Calculated properties

GAM run on Pt3Cd in Pm-3m, +1.6% biaxial strain in the (001) plane finished: D(E) averaged from about 0.2 eV below to about 0.2 eV above EF = 1.046 states/eV per atom, mean magnitude of the group velocity on the Fermi surface = 3.713 10⁵ m/s, strain energy = 3.075 meV per atom, average in-plane normal stress (+ tensile, − compressive) = 1.813 GPa
r²SCAN run on Ru2TiY in #123 finished: D(E) averaged from about 0.2 eV below to about 0.2 eV above EF = 0.428 states/eV per atom, mean magnitude of the group velocity on the Fermi surface = 6.534 10⁵ m/s, unscreened plasma energy averaged over polarisation directions = 5.706 eV, Drude ħω_p (ab-plane component) = 5.819 eV, Drude plasma energy ħω_p along the c axis = 5.473 eV, direction-averaged resistivity scaling figure of merit (ρ0λ) = 11.30 10⁻¹⁶ Ω m²
optB88-vdW run on PdCo3Ni2 in #187 finished: D(E) averaged from about 0.2 eV below to about 0.2 eV above EF = 1.108 states/eV per atom, spin polarization near EF = -71.22 %, largest local magnetic moment (spin contribution) = 1.754 μB
r²SCAN run on TaMoSe2Te2 in P3m1, +0.8% biaxial strain in the (0001) plane finished: D(E) averaged from about 0.2 eV below to about 0.2 eV above EF = 0.476 states/eV per atom
r²SCAN run on Ni6TiZr in #65 finished: D(E) averaged from about 0.2 eV below to about 0.2 eV above EF = 0.700 states/eV per atom
optB88-vdW run on TiWSi3C5 in #156 finished: D(E) averaged from about 0.2 eV below to about 0.2 eV above EF = 0.345 states/eV per atom
HSE run on Ru2LaAsP in #107 finished: D(E) averaged from about 0.2 eV below to about 0.2 eV above EF = 0.381 states/eV per atom
optPBE-vdW run on Cu2RhMg3 in #123 finished: D(E) averaged from about 0.2 eV below to about 0.2 eV above EF = 0.335 states/eV per atom
HSE run on GaAg3 in #221 finished: D(E) averaged from about 0.2 eV below to about 0.2 eV above EF = 0.281 states/eV per atom, mean magnitude of the group velocity on the Fermi surface = 12.86 10⁵ m/s
DFT-LDA run on NiS2 in #164 (remark: doubtful: it relaxed to a cell whose proportions differ from the given one's by over 8%) finished: D(E) averaged from about 0.2 eV below to about 0.2 eV above EF = 0.461 states/eV per atom, mean magnitude of the group velocity on the Fermi surface = 4.802 10⁵ m/s
HSE run on Au2Ag3 in I4/mmm, at 3 GPa finished: D(E) averaged from about 0.2 eV below to about 0.2 eV above EF = 0.217 states/eV per atom
BEEF-vdW run on NiZr2Si2 in #71 finished: D(E) averaged from about 0.2 eV below to about 0.2 eV above EF = 0.726 states/eV per atom
optB86b-vdW run on Sc2TiGa in P4/mmm finished: D(E) averaged from about 0.2 eV below to about 0.2 eV above EF = 0.974 states/eV per atom, mean magnitude of the group velocity on the Fermi surface = 2.829 10⁵ m/s
WC run on SbGa3NAs3 in #6 finished: D(E) averaged from about 0.2 eV below to about 0.2 eV above EF = 0.155 states/eV per atom
r²SCAN run on In3MgBa in #107 finished: D(E) averaged from about 0.2 eV below to about 0.2 eV above EF = 0.330 states/eV per atom, unscreened plasma energy averaged over polarisation directions = 4.104 eV, Drude ħω_p (ab-plane component) = 4.704 eV, direction-averaged resistivity scaling figure of merit (ρ0λ) = 22.83 10⁻¹⁶ Ω m², basal-plane resistivity scaling figure of merit (ρ0λ) = 18.11 10⁻¹⁶ Ω m², ρ0λ along c = 47.77 10⁻¹⁶ Ω m²
GGA-PBEsol run on ZnAu2Sr2Si5 in #38, +0.5% uniaxial strain parallel to [100] finished: D(E) averaged from about 0.2 eV below to about 0.2 eV above EF = 0.363 states/eV per atom, strain energy = 0.089 meV per atom, uniaxial stress σ (positive in tension) = 0.349 GPa